Computed values

| crystal | system | functional | remark | result |
|---|---|---|---|---|
| vacuum-separated Hf0.5Zr0.5O2 (110) slab containing 8 cation planes and constructed from the non-centrosymmetric orthorhombic structure (space group Pca2_1) | polarization along c, alternating Hf and Zr planes, 3 O per 37 Å² cell on each surface replaced by 2 F each | r2SCAN+rVV10 | not checked against measurements; it may have no barrier to the lower form; only metastable | mean bond length of F bound to 2 cations (inside the film) 2.16 Å; mean Bader charge of F bound to 2 cations (inside the film) -0.80 e |
| a free-standing (001) film of 6 cation layers cut from polar orthorhombic (Pca21) ZrO2 | polar axis c, with 1 × (F⁻ added on the positive face and O replaced by F on the negative face) per 27 Å² cell | r2SCAN+rVV10 | not checked against measurements | mean M–(μ_2-F) bond distance on the face with positive bound charge 2.25 Å; average q_Bader of F bound to 2 cations (P+ face) -0.79 e; mean M–(μ_2-O) bond distance on the face with positive bound charge 2.02 Å; average q_Bader of O bound to 2 cations (P+ face) -1.29 e; mean M–(μ_3-O) bond distance on the face with positive bound charge 2.17 Å; average q_Bader of O bound to 3 cations (P+ face) -1.26 e |